- near-interface Si dangling-bond defect (three Si–Si back bonds) in the nitrided SiO2/Si(001) stack, 1.4 Å into the Si from interface 1: r²SCAN (remark: one site in one model; shallow levels aren't counted) ground-state charge state in the p-type limit (EF at the Si VBM) 0.00 e, equilibrium charge state at EF = EC in Si -1 e
- interstitial H near the interface of HfO2/SiO2 on Si(001), 0.2 Å into the Si from interface 1, the upper (001) face of Si against SiO2, bonded to 2 Si at charge +1, bonded to 1 Si at charge -1: HISS (remark: one site in one model; shallow levels aren't counted) ground-state charge state in the p-type limit (EF at the Si VBM) 1 e, equilibrium charge state at EF = EC in Si -1 e